Calculated properties

DFT-HSE06 predicts that Ca3SiO (Imma) (-2% biaxial strain in the (001) plane) has a longest distance from Ca to its first shell of neighbours of 2.349 Å and a strain normal to the (001) plane of 1.008 %.